* Mo/Pt(111) (single adatom, 3% biaxial tensile strain): DFT-PBEsol shortest distance to an Pt atom at the most stable adsorption site 2.32 angstrom, height above the topmost atom of the clean surface at the most stable adsorption site 1.39 angstrom, Bader charge in the ground-state adsorption site 0.99 e, absolute value of the Hirshfeld-projected spin moment on the adatom, most stable site 0.00 Bohr magnetons, energy in the hcp hollow less that in the fcc hollow 0.086 eV